## methylated amorphous SiO2 (a model of SiOCH), with 2.8 Si-CH3 and 1.4 OH per nm², carrying the product of O-H* + Ru(EtCp)2 → O-Ru(EtCp)* + EtCpH, reaction Ru(EtCp)* + H2 → RuH* + EtCpH, 1.45 nm² cell, gas at 10 Pa
transition-state theory on HSE06-D3(BJ)//r2SCAN+rVV10 results
remark: not checked against measurements; a lower path may exist; a spin crossing wasn't calculated; one patch of a glass that a learned potential made; the precursor's own reaction is doubtful; the slab may have a lower form
Arrhenius activation energy of the reaction from the adsorbed state (250 °C): 1.86 eV
log10 of the rate constant of the reaction from the adsorbed state in s⁻¹ (250 °C): -4.6
log10 of the reverse rate constant in s⁻¹ (250 °C): 12.8
log10 of the forward rate per site in s⁻¹, ignoring the reverse reaction (250 °C): -10.5

## bare Ru(0001), reaction CF3COOH → O2CCF3* + H*, 1.01 nm² cell, gas at 10 Pa
transition-state theory on r2SCAN+rVV10 results
remark: this method missed its lab check on sticking probabilities
Arrhenius activation energy of the reaction from the adsorbed state (250 °C): 0.53 eV
log10 of the prefactor of the reaction from the adsorbed state in s⁻¹ (250 °C): 14.3
log10 of the rate constant of the reaction from the adsorbed state in s⁻¹ (250 °C): 9.2
log10 of the reverse rate constant in s⁻¹ (250 °C): -0.5
log10 of the reaction probability per collision (250 °C): 0.0

## amorphous Si3N4 with 4.3 NH2 and 4.3 NH per nm², reaction N-H* + Ru(acac)3 → N-Ru(acac)2* + Hacac (Ru(acac)3 = tris(acetylacetonato)ruthenium) at a full inhibitor layer of acetic acid (bound by AcOH + NH2* → C2H3O2* + NH3; 4.3 per nm²), less one molecule per cell,, 1.16 nm² cell, gas at 10 Pa
transition-state theory on optB88-vdW//r2SCAN+rVV10 results
remark: not checked against measurements; from a constrained structure, not a true saddle; its edge-sharing tetrahedra may be unusually reactive; one patch of a glass that a learned potential made; the slab has a lower form; with estimated vibrations
Arrhenius activation energy of the reaction from the adsorbed state (250 °C): 2.66 eV
log10 of the rate constant of the reaction from the adsorbed state in s⁻¹ (250 °C): -14.0
log10 of the reaction probability per collision (250 °C): -19.4